{"formula": "ScHf2Ru3", "sg": "P4/mmm, No. 123", "xc": "r2SCAN", "interband ε2 (3 eV)": 16, "interband ε2 (5 eV)": 15}
{"formula": "Ni4Cu", "sg": "I4/m, No. 87", "xc": "r2SCAN", "interband ε2 (3 eV)": 9.7, "interband ε2 (5 eV)": 3.9}
{"formula": "Sc4RhZnGa2", "sg": "R-3m", "xc": "r2SCAN", "interband ε2 (3 eV)": 14, "interband ε2 (5 eV)": 8.7}
{"formula": "La2Ni4InSi3", "sg": "P-4m2", "xc": "r2SCAN", "interband ε2 (0.5 eV)": 77, "interband ε2 (0.75 eV)": 34, "interband ε2 (1 eV)": 21, "interband ε2 (1.25 eV)": 16, "interband ε2 (1.5 eV)": 15, "interband ε2 (2 eV)": 13}
{"formula": "Sc3Cu4Ga2", "sg": "C2/m, No. 12", "xc": "r2SCAN", "interband ε2 (0.5 eV)": 75, "interband ε2 (0.75 eV)": 51, "interband ε2 (1 eV)": 39, "interband ε2 (1.25 eV)": 26, "interband ε2 (1.5 eV)": 21, "interband ε2 (2 eV)": 11}
{"formula": "ZrSi2", "sg": "P6222", "xc": "r2SCAN", "interband ε2 (3 eV)": 21, "interband ε2 (5 eV)": 16}
{"formula": "Ba2AuSi3", "sg": "Fmmm, No. 69", "xc": "r2SCAN", "interband ε2 (0.5 eV)": 10, "interband ε2 (0.75 eV)": 26, "interband ε2 (1 eV)": 15, "interband ε2 (1.25 eV)": 12, "interband ε2 (1.5 eV)": 14, "interband ε2 (2 eV)": 14}
{"formula": "ZrMo2B4", "sg": "Immm, No. 71", "xc": "r2SCAN", "interband ε2 (0.5 eV)": 68, "interband ε2 (0.75 eV)": 48, "interband ε2 (1 eV)": 42, "interband ε2 (1.25 eV)": 31, "interband ε2 (1.5 eV)": 25, "interband ε2 (2 eV)": 24}
{"formula": "Y2ScInN", "sg": "P4/mmm, No. 123", "xc": "r2SCAN", "interband ε2 (0.5 eV)": 0.00, "interband ε2 (0.75 eV)": 0.19, "interband ε2 (1 eV)": 3.3, "interband ε2 (1.25 eV)": 15, "interband ε2 (1.5 eV)": 21, "interband ε2 (2 eV)": 28}
{"formula": "Pd5InTe", "sg": "P4/mmm, No. 123", "xc": "r2SCAN", "interband ε2 (0.5 eV)": 75, "interband ε2 (0.75 eV)": 47, "interband ε2 (1 eV)": 40, "interband ε2 (1.25 eV)": 41, "interband ε2 (1.5 eV)": 39, "interband ε2 (2 eV)": 20}
{"formula": "Cu2MnGaS4", "sg": "I-42m, No. 121", "xc": "r2SCAN", "interband ε2 (0.5 eV)": 17, "interband ε2 (0.75 eV)": 5.9, "interband ε2 (1 eV)": 2.2, "interband ε2 (1.25 eV)": 1.1, "interband ε2 (1.5 eV)": 0.64, "interband ε2 (2 eV)": 0.52}
{"formula": "BaLaAg2", "sg": "P4/mmm", "xc": "r2SCAN", "interband ε2 (3 eV)": 6.9, "interband ε2 (5 eV)": 4.9}
{"formula": "TiCrMn2", "sg": "Fm-3m", "xc": "r2SCAN", "interband ε2 (0.5 eV)": 69, "interband ε2 (0.75 eV)": 27, "interband ε2 (1 eV)": 27, "interband ε2 (1.25 eV)": 20, "interband ε2 (1.5 eV)": 21, "interband ε2 (2 eV)": 19}
{"formula": "Rh5In3", "sg": "Cmmm, No. 65", "xc": "r2SCAN", "interband ε2 (3 eV)": 13, "interband ε2 (5 eV)": 7.5}
{"formula": "211 MAX phase V2AlC", "xc": "r2SCAN", "interband ε2 (0.5 eV)": 37, "interband ε2 (0.75 eV)": 25, "interband ε2 (1 eV)": 23, "interband ε2 (1.25 eV)": 20, "interband ε2 (1.5 eV)": 18, "interband ε2 (2 eV)": 14}
{"formula": "TaNiP2", "sg": "Pnma, No. 62", "xc": "r2SCAN", "interband ε2 (0.5 eV)": 47, "interband ε2 (0.75 eV)": 40, "interband ε2 (1 eV)": 35, "interband ε2 (1.25 eV)": 32, "interband ε2 (1.5 eV)": 27, "interband ε2 (2 eV)": 18}